Computed values

According to DFT (PBE), Mg substituting for Li (site 1 of 2) in Li2TaNbO6 [R3] (1 in 8) has a lattice constant a of 5.202 Å, a lattice constant c of 13.98 Å, a mean distance from the doped site to its 6 nearest neighbours of 2.128 Å and a change in volume per atom of 0.629 %.

At the DFT (PBE) level, the Li-Ni-Tl compound LiNi2Tl [P63/mmc] shows a density of states within about 0.4 eV of the Fermi level of 0.708 states/eV per atom.

According to PET-OMat-S (machine-learned potential), MgCdZr2Ni4In2 [Amm2] has a formation energy of -0.27 eV per atom.

According to DFT (PBEsol), BaSrTiZrO6 [Pmmm] has a mean electron effective mass of 0.58 electron masses.